Computed values

DFT-PBEsol predicts that GaBAsSb (Immm) has a formation energy of 0.73 eV per atom. GW (G0W0 from PBE) predicts that SnHfO4 (P-4m2) has a calculated smallest direct gap of 3.364 eV. TPSS predicts that PdCoPt (P3m1) has a density of states within about 0.2 eV of the Fermi level of 1.064 states/eV per atom, a mean Fermi velocity of 3.803 10⁵ m/s, a spin polarisation near the Fermi level of -65.87 % and a largest spin moment on one atom of 2.022 μB. PBE+D3 gives thortveitite-type In2Ge2O7 (under biaxial strain of +3.6% in the (010) plane) a calculated smallest direct gap of 1.436 eV. Measurements on unstrained In2Ge2O7 (C2/m) find a band gap of 4.43 eV. HSE06@PBE predicts that Zn3Cd4MgO8 (Pm) (-1.2% strain applied along the [001] axis) has a calculated band gap of 1.81 eV. WC gives Ti3NbN4 (Pm-3m) a density of states within about 0.2 eV of the Fermi level of 0.426 states/eV per atom, a shear modulus (Hill average) of 202.2 GPa, a Young's modulus (Hill average) of 496.3 GPa, an elastic constant C11 of 696.5 GPa, an elastic constant C12 of 106.8 GPa and an elastic constant C44 of 156.4 GPa. DFT-PBEsol gives TaNBr (Cmmm) (at 8 GPa) a density of states within about 0.2 eV of the Fermi level of 0.383 states/eV per atom. PET-OMAD-S (machine-learned potential) predicts that FeSc6Sb2 (P-62m) (-3% biaxial strain in (0001), no Poisson relaxation) has an energy relative to the unstrained cell of 23.57 meV/atom and a mean in-plane stress, positive in tension of -6.308 GPa. revTPSS gives a sheet of InSbSTe2 (remark: doubtful) an electron affinity of 5.28 eV. revTPSS gives NbO2 (C2/m) a density of states within about 0.4 eV of the Fermi level of 0.306 states/eV per atom. PBE+D3(BJ) predicts that ZrSe2 (P-3m1) has a volume of 24.3 Å³ per atom. MACE-MPA-0 (machine-learned potential) gives Nb2HfPb3O9 (Cmmm) a volume of 14.1 Å³ per atom. DFT-HSE06 gives TiGe3O8 (Pmmm) (at the lattice parameters of SnGe3O8) a calculated band gap of 2.45 eV. PBE0@PBE predicts that TaCl2I2 (Immm) (+4.5% shear, axes [010] and [100]) has a calculated band gap of 2.62 eV. DFT-PBEsol predicts that In4PAs2Sb (Pmm2) (under biaxial strain of +1.2% in the (001) plane) has a longest distance from In to its first shell of neighbours of 2.813 Å and a strain normal to the (001) plane of -1.357 %. DFT-r2SCAN gives Al6Cu5Ir (Pmmm) a density of 7.154 g/cm³, a mean distance to the nearest neighbour of 2.554 Å and a mean distance from the Ir site to its 14 nearest neighbours of 2.743 Å.